| compound | symmetry | system | method | result |
|---|---|---|---|---|
| Hf2GeSiO8 | Imm2, orthorhombic | - | DFT-PBEsol | CBM effective mass 0.41 m₀ |
| Zn2SSe(11-20) surface | R3m, rhombohedral | 4.0 Å slab | DFT-HSE06 | theoretical band-gap energy 3.7 eV |